Computed values

Formula & Symmetry & Case & Method & Remark & Result \\
\hline
rhombohedral Sr$_6$PbZr(BO$_3$)$_6$ & #148 & (02$\bar{2}$1) slab & band alignment in G0W0 (on r2SCAN's bands) & about 1.7 eV less on a face of like energy & G₀W₀ ionization energy (IE) of the lowest-energy facet 6.73 eV; electron affinity χ of the lowest-energy surface from G_0W_0 0.34 eV \\
BeCN2 & I-42d & (110) surface & G0W0 from r2SCAN, with the vacuum from r2SCAN & - & G₀W₀ ionization energy (IE) of the lowest-energy facet 8.64 eV; electron affinity χ of the lowest-energy surface from G_0W_0 1.37 eV \\
monoclinic RbInW$_2$O$_8$ & #13 & (010) slab & band alignment in G0W0 (on r2SCAN's bands) & - & G₀W₀ ionization energy (IE) of the lowest-energy facet 7.88 eV; electron affinity χ at the G_0W_0 level 2.68 eV \\
tetragonal K$_4$Na$_4$Tl$_3$InAl$_4$F$_{24}$ & #111 & (110) slab & band alignment in G0W0 (on r2SCAN's bands) & about 1.3 eV less on a face of like energy & G₀W₀ ionization energy (IE) of the lowest-energy facet 8.06 eV; electron affinity χ of the lowest-energy surface from G_0W_0 0.24 eV \\